We ran r2SCAN on yttrium ruthenium phosphide (YRu$_{2}$P$_{2}$) (I4/mmm) and found that its mean on site force constant (Y) is 101 N/m, its mean on site force constant (Ru) is 260 N/m and its mean on site force constant (P) is 197 N/m.
We ran r2SCAN on LaNi$_{2}$Al$_{5}$ intermetallic (Immm) and found that its plasma energy (a) is 5.3 eV, its plasma energy (b) is 4.4 eV and its plasma energy (c) is 4.9 eV.
We ran r2SCAN+U on CoSi(BO$_{3}$)$_{2}$ (R-3) (absolute temperature 300 K) and found that its cubic forces at classical thermal displacements percent of harmonic is 11, its four phonon percent of heat carrying phonons scattering is 4 and its tunnelling percent of conductivity is 1.
When ordered In$_{0.125}$Ga$_{0.875}$N (Cm) is calculated with r2SCAN (remark: without LO-TO splitting), the top optical phonon is 694 cm⁻¹.